First-principles data

| Crystal | System | Functional | Remark | Result |
|---|---|---|---|---|
| α-cristobalite SiO2(101) with 4.9 Q³ silanols/nm² | O atom (in a molecule with no bond to the surface; bonded to C and Pd; one of 4 alike) of intact adsorbed Pd(acac)2, surface concentration Γ = 0.61 nm⁻² | r2SCAN ΔSCF on r2SCAN+rVV10 geometries | its lab check passed, but had no case like this | BE(O 1s) relative to E_vac of the surface prior to adsorption (single-line experimental calibration) 537.88 eV; O 1s chemical shift referenced to the substrate's own O 1s line -0.09 eV; O 1s initial-state shift vs. the substrate line 0.90 eV; final-state contribution to the O 1s core-level shift relative to the substrate peak -0.99 eV |
| α-Al2O3(0001) with mixed termination after chlorination, 5.1 terminal Cl and 5.1 bridging OH per square nanometre | O atom (in C4H10AlO; bonded to C and Al, and to Al of the surface) of the adsorbed product of the step O-H* + AlMe2(OiPr) → O-AlMe(OiPr)* + CH4, surface concentration Γ = 0.73 nm⁻² | r2SCAN ΔSCF on r2SCAN+rVV10 geometries | its lab check passed, but had no case like this; the product may have lower forms | BE(O 1s) relative to E_vac of the surface prior to adsorption (single-line experimental calibration) 538.68 eV; O 1s chemical shift referenced to the substrate's own O 1s line 0.55 eV; O 1s initial-state shift vs. the substrate line 0.50 eV; final-state contribution to the O 1s core-level shift relative to the substrate peak 0.05 eV |
| aminated m-HfO2(001) (3.8 μ-NH2 nm⁻², 3.8 μ-OH nm⁻²) | O atom (bonded to Ru; one of 3 alike) of intact adsorbed RuO4, surface concentration Γ = 0.95 nm⁻² | r2SCAN ΔSCF on r2SCAN+rVV10 geometries | its lab check passed, but had no case like this; the surface is metastable, as it has a lower form; less sure, as electrons probably drifted into a level that the hole pulls down | BE(O 1s) relative to E_vac of the surface prior to adsorption (single-line experimental calibration) 536.48 eV; O 1s chemical shift referenced to the substrate's own O 1s line 1.77 eV; final-state contribution to the O 1s core-level shift relative to the substrate peak -1.33 eV |
| fluorinated ZnO(10-10) surface of wurtzite, 11.9 F per nm² | surface O atom (bonded to 4 Zn; 1.6 Å below the adsorbate-free surface's top heavy atom) beside reacted HCl (split into Cl (on Zn) and H (on O)), surface concentration Γ = 0.75 nm⁻² | r2SCAN ΔSCF on r2SCAN+rVV10 geometries | its lab check passed, but had no case like this; the surface is metastable, as it has a lower form; other products may be lower | BE(O 1s) relative to E_vac of the surface prior to adsorption (single-line experimental calibration) 537.38 eV; O 1s chemical shift referenced to the substrate's own O 1s line 0.21 eV; O 1s initial-state shift vs. the substrate line -0.03 eV; final-state contribution to the O 1s core-level shift relative to the substrate peak 0.24 eV |
| hydroxylated monoclinic ZrO2(-111), with 4.5 bridging OH per nm² | surface O atom (bonded to H and 2 Zr; donating an H bond to Cl; 0.2 Å below the adsorbate-free surface's top heavy atom) beside the adsorbed product of the step O-H* + TaCl5 → O-TaCl4* + HCl, coverage 0.75 per nm² | HSE06 ΔSCF on r2SCAN+rVV10 geometries | its lab check passed, but had no case like this; the product may have lower forms | BE(O 1s) relative to E_vac of the surface prior to adsorption (single-line experimental calibration) 535.56 eV; O 1s chemical shift referenced to the substrate's own O 1s line 0.92 eV |
| hydroxylated anatase TiO2(001), with 4.7 terminal OH per nm² | surface O atom (bonded to 2 Ti, and to Si of the adsorbate; 1.1 Å below the adsorbate-free surface's top heavy atom) beside intact adsorbed SiF4, coverage 0.78 per nm² | HSE06 ΔSCF on r2SCAN+rVV10 geometries | its lab check passed, but had no case like this; the real surface's full reconstruction is left out | BE(O 1s) relative to E_vac of the surface prior to adsorption (single-line experimental calibration) 537.00 eV; O 1s chemical shift referenced to the substrate's own O 1s line 1.24 eV |
| bare (010)-oriented β-Ga2O3 surface | surface O atom (bonded to 2 Ga, and to Si of the adsorbate; 0.2 Å below the adsorbate-free surface's top heavy atom; one of 2 alike) beside reacted SiH3(NiPr2) (split into C6H16NSi (on Ga and O) and H (on Ga)), surface concentration Γ = 0.73 nm⁻² | HSE06 ΔSCF on r2SCAN+rVV10 geometries | its lab check passed, but had no case like this; the surface is metastable, as it has a lower form; other products may be lower | BE(O 1s) relative to E_vac of the surface prior to adsorption (single-line experimental calibration) 537.44 eV; O 1s chemical shift referenced to the substrate's own O 1s line 1.15 eV |
| amorphous InGaZnO4 with 6.9 OH per nm² | O atom (in C6H15O3Ti; bonded to H and Ti; accepting an H bond from O) of the adsorbed product of the step O-Ti(OiPr)3* + H2O → O-Ti(OH)(OiPr)2* + iPrOH (earlier: Ti(OiPr)4 binds at O-H and loses OiPr as iPrOH), coverage 0.86 per nm² | PBEsol ΔSCF on r2SCAN+rVV10 geometries | its lab check passed, but had no case like this; one small patch, and a learned potential made the glass; the surface is metastable, as it has a lower form; the product may have lower forms | BE(O 1s) relative to E_vac of the surface prior to adsorption (single-line experimental calibration) 535.85 eV; O 1s chemical shift referenced to the substrate's own O 1s line 1.21 eV |
| clean h-La2O3(0001) surface | surface O atom (bonded to 4 La; 0.8 Å below the adsorbate-free surface's top heavy atom) beside reacted XeF2 (split into Xe (on La) and 2 × F (on La)), surface concentration Γ = 0.83 nm⁻² | PBEsol ΔSCF on r2SCAN+rVV10 geometries | its lab check passed, but had no case like this; other products may be lower; a little less sure, as it converged slowly | BE(O 1s) relative to E_vac of the surface prior to adsorption (single-line experimental calibration) 533.55 eV |
| clean W(110) | O atom (in C5H7O2; bonded to C, and to 3 W of the surface) of the adsorbed product of the step Cu(acac)2 → Cu(acac)* + acac*, surface concentration Γ = 0.88 nm⁻² | RPBE ΔSCF on r2SCAN+rVV10 geometries | its lab check passed, but had no case like this; the product may have lower forms | binding energy of the O 1s photoemission line (zero at the Fermi level, calibrated using one measured line) 532.17 eV |
| bare, unpassivated (110) NiAl | O atom (bonded to W, and to Al of the surface) of intact adsorbed WOCl4, surface concentration Γ = 1.08 nm⁻² | PBEsol ΔSCF on r2SCAN+rVV10 geometries | its lab check passed, but had no case like this; partly dissociated, with a bond stretched by over 18% | binding energy of the O 1s photoemission line (zero at the Fermi level, calibrated using one measured line) 530.91 eV |
| Ge(100)-(2×1) with the dangling bond of every dimer atom saturated by one H | O atom (in HO3Ru; bonded to Ru) of reacted RuO4 (split into GeHO3Ru (with GeH from the slab, on Ge) and O (on Ge)), surface concentration Γ = 0.78 nm⁻² | HSE06 ΔSCF on r2SCAN+rVV10 geometries | its lab check passed, but had no case like this; other products may be lower; less sure, as electrons probably drifted into a level that the hole pulls down | BE(O 1s) relative to E_vac of the surface prior to adsorption (single-line experimental calibration) 535.10 eV |
| SnO2(110) (rutile), hydroxylated, with 4.7 terminal OH/nm² and 4.7 bridging OH/nm² | O atom (in CH4InO; bonded to H and In; accepting 2 H bonds from O) of the adsorbed product of the step O-InMe2* + H2O → O-InMe(OH)* + CH4 (earlier: InMe3 binds at O-H and loses Me as CH4), surface concentration Γ = 0.78 nm⁻² | HSE06 ΔSCF on r2SCAN+rVV10 geometries | its lab check passed, but had no case like this; the product may have lower forms | BE(O 1s) relative to E_vac of the surface prior to adsorption (single-line experimental calibration) 537.33 eV; O 1s chemical shift referenced to the substrate's own O 1s line 1.29 eV |
| Si(100)-2×1 surface saturated with H–Si–Si–OH dimers, all oriented the same way within a row | O atom (in a molecule with no bond to the surface; bonded to C; accepting 2 H bonds from O) of intact adsorbed acetone, surface concentration Γ = 0.85 nm⁻² | PBEsol ΔSCF on r2SCAN+rVV10 geometries | the surface is metastable, as it has a lower form; at best metastable, as a reacted form is lower; less sure, as electrons probably drifted into a level that the hole pulls down; a charge-transfer final state, so the main line may lie higher | BE(O 1s) relative to E_vac of the surface prior to adsorption (single-line experimental calibration) 537.18 eV |
| Mo(110)/a-SiO2/Mo(110) stack with 1.8 extra O atoms per nm² | O atom (bonded to 2 Si at 1.64 to 1.66 Å with an angle of 123°; 2.8 Å from the defect's centre; 3.2 Å into the amorphous SiO2 from the electrode's outer plane) at N on O's site (1.5 Å outside the electrode's outer plane) in a stack | LAK ΔSCF on r2SCAN geometries | atoms' shifts narrowly missed their lab check; one small model of the interface; the stack has a lower, rebuilt form; the oxide's binding energies are probably too high | O 1s CEBE (zero at E_F, scale calibrated to one measured line) 531.92 eV |
| TaN(001)/a-SiO2/TaN(001) stack with 4.0 extra O atoms per nm² | O atom (bonded to 1 Si at 1.64 Å and 1 Ta at 1.91 Å with an angle of 134°; 2.5 Å from the defect's centre; 2.0 Å into the amorphous SiO2 from the electrode's outer plane) at an O vacancy (3.9 Å into the amorphous SiO2 from the electrode's outer plane) in a stack | PBEsol ΔSCF on r2SCAN geometries | atoms' shifts narrowly missed their lab check; one small model of the interface; the oxide's binding energies are probably too high | O 1s CEBE (zero at E_F, scale calibrated to one measured line) 531.20 eV |
| surface-hydroxylated bixbyite-structured In2O3(111) bearing 3.4 bridge-bonded OH per nm² | surface O atom (bonded to H and In, and to In of the adsorbate; 0.8 Å above the adsorbate-free surface's top heavy atom) beside the adsorbed product of the step O-InMe2* + H2O → O-InMe(OH)* + CH4 (earlier: InMe3 binds at O-H and loses Me as CH4), surface concentration Γ = 0.56 nm⁻² | r2SCAN ΔSCF on r2SCAN+rVV10 geometries | its lab check passed, but had no case like this; the product may have lower forms | BE(O 1s) relative to E_vac of the surface prior to adsorption (single-line experimental calibration) 535.83 eV; O 1s chemical shift referenced to the substrate's own O 1s line 1.96 eV; O 1s initial-state shift vs. the substrate line 0.71 eV; final-state contribution to the O 1s core-level shift relative to the substrate peak 1.25 eV |